Computed values

| Formula | Symmetry | System | Method | Ionization potential (IP) [eV] |
|---|---|---|---|---|
| calcium plumbate(010) surface | Pbam | d_slab = 19.8 Å | r2SCAN+rVV10 | 5.18 |
| alpha-germanium telluride(11-20) surface | R3m | d_slab = 4.2 Å | PBE | 4.60 |